First-principles data

When a (21-31) slab of magnesium telluride (MgTe) (P-6m2) is calculated with DFT (r2SCAN) (remark: perhaps lowered by a distortion), the surface energy γ is 0.1 J/m2.

We ran DFT (r2SCAN) on platinum monoboride (PtB) (P6_3/mmc) and found that its crystallographic density Dx is 15.54 g/cm^3, its energy relative to the most stable decomposition products is 280 meV/atom, its atomisation energy per atom is 5.87 eV/atom and its electronic DOS g(EF) is 0.43 per eV per atom. In the lab, it shows a density of 17.25 g/cm³ (hexagonal, theoretical density).

When Hf2TiN3 (I4/mmm) is calculated with r²SCAN+DMFT at 600 K with no U on the anions, the ratio of DMFT to DFT optical spectral weight up to 0.5 eV is 92 %, the light transmittance τv (10 nm film, DMFT) is 48 %, the DMFT-calculated solar-weighted absorptance of the optically smooth metal is 25 %, the absorption coefficient at a wavelength of 633 nm from dynamical mean-field theory is 75.7 per μm, the DMFT-calculated reflectivity R at λ = 633 nm is 81 % and the energy gap of the paramagnetic phase in the DMFT optical-response calculation is 0.0 eV.

When SnPo(11-20) (R3m) is calculated with r²SCAN+rVV10, the surface energy γ is 0.4 J/m2.